DFT results

Calculations on magnesium and germanium co-doped GaN, hexagonal BN-like polymorph with planarity enforced, 25% and 25% of cation sites respectively (fully relaxed, single Ga24Mg12Ge12N48 SQS) with DFT-PBEsol (remark: not checked against measurements) yield an energy referenced to the wurtzite polymorph of 351.2 meV per formula unit.
Calculations on sphalerite-structure ZnO:(Li,Ga) with 25 at.% Li and 25 at.% Ga relative to all cations (fully relaxed, single Zn24Li12Ga12O48 SQS) with r2SCAN+rVV10 (remark: not checked against measurements) yield an energy referenced to the wurtzite polymorph of 15.6 meV per formula unit.
Calculations on rock salt Al0.75Sc0.25N with P on 4.17% of the anion sites (fully relaxed, single Al36Sc12P2N46 SQS) with DFT-PBEsol (remark: the same calculation in r2SCAN+rVV10 missed its lab check) yield an energy referenced to the wurtzite polymorph of 153.9 meV per formula unit.
Calculations on zinc blende Al0.67Sc0.33N with Ca on 8.33% of the cation sites and Ti on 8.33% of the cation sites (stress-free, one quasi-random Al24Sc16Ti4Ca4N48 cell) with DFT-r2SCAN (remark: not checked against measurements) yield an energy referenced to the wurtzite polymorph of 122.4 meV per formula unit.
With DFT (LDA), we obtain for zinc blende ZnO doped with Si on 4.17% of cation sites, charge-compensated by cation vacancies on 4.17% of cation sites (fully relaxed, single Zn44Si2O48 SQS) (remark: not checked against measurements) an energy referenced to the wurtzite polymorph of 15.1 meV per formula unit.
Calculations on magnesium and tungsten co-doped AlN, hexagonal BN-like polymorph with planarity enforced, 37.5% and 12.5% of cation sites respectively (fully relaxed, single Al24Mg18W6N48 SQS) with HSE06 on r2SCAN+rVV10 geometries (remark: not checked against measurements; a structure wasn't relaxed in its final electronic state; a structure has almost no gap, so the k-mesh may be too coarse; sensitive to the k-mesh or electronic state) yield an energy referenced to the wurtzite polymorph of 30.7 meV per formula unit.
With HSE06 on r2SCAN+rVV10 geometries, we obtain for sphalerite-structure GaN:(Be,Zr) with 4.17 at.% Be and 4.17 at.% Zr relative to all cations (fully relaxed, single Ga44Be2Zr2N48 SQS) (remark: not checked against measurements) an energy referenced to the wurtzite polymorph of 31.0 meV per formula unit.
Calculations on sphalerite-structure Al0.67Sc0.33N:(Mg,Hf) with 4.17 at.% Mg and 4.17 at.% Hf relative to all cations (fully relaxed, single Al28Sc16Hf2Mg2N48 SQS) with HSE06 on r2SCAN+rVV10 geometries (remark: not checked against measurements) yield an energy referenced to the wurtzite polymorph of 125.0 meV per formula unit.